Simulation summary

AsIn₂Sb [Pmc2₁, no. 26], (110) face, 11.6 Å film
functional: DFT (PBEsol)
electron affinity: 4.13 eV